Compound & Symmetry & Method & Remark & Highest zone-center phonon frequency [cm-1] \\
\hline
CaSb4Te7 & P-3m1 & r²SCAN+rVV10 & without LO-TO splitting & 213 \\
W3MoTe2Se6 & P-6m2 & r²SCAN+rVV10 & without LO-TO splitting & 305 \\
ordered BeSe0.5S0.5 & I-42d, #122 & r2SCAN & without LO-TO splitting & 637 \\
BaZrSi2O7 & P21/c & r2SCAN & without LO-TO splitting & 1094 \\
SrVTeO6 & P312, #149 & r2SCAN & without LO-TO splitting & 690 \\
BaCeO3 & Pnma & r2SCAN & without LO-TO splitting & 672 \\
Sm2US5 & Pnma, #62 & r2SCAN & without LO-TO splitting & 336 \\
MgCr2V2S8 & Imm2, #44 & r2SCAN & without LO-TO splitting & 419 \\
Mn2SnF8 & C2/m, #12 & r²SCAN+U & without LO-TO splitting & 601 \\
ZnSb2F12 & P-1 & r²SCAN+rVV10 & without LO-TO splitting & 707 \\
Bi2Sn2Se5 & P-3m1, #164 & r²SCAN+rVV10 & without LO-TO splitting & 176 \\
Cs2NiF6 & Fm-3m & r²SCAN+U & without LO-TO splitting & 639 \\
LiGdCl4 & I41/a, #88 & r2SCAN & without LO-TO splitting & 346 \\
TaW & Imma, #74 & r2SCAN & without LO-TO splitting & 202 \\
IrB2 & Pmmn & r2SCAN & has imaginary modes; without LO-TO splitting & 743 \\
Bi4CrS7 & C2/m, #12 & r2SCAN & has imaginary modes; without LO-TO splitting & 319 \\